{"compound": "α-LiBO2", "method": "DFT-PBE", "net magnetization [μB per atom]": 0.0}
{"compound": "MgMnO4H2", "space_group": "Fdd2", "method": "DFT-PBE", "largest atom-resolved magnetic moment [μ_B]": 2.40, "saturation magnetic polarisation J_s [T]": 0.00, "energy gain of the FM state over the most stable alternative spin configuration [meV per magnetic atom]": -50}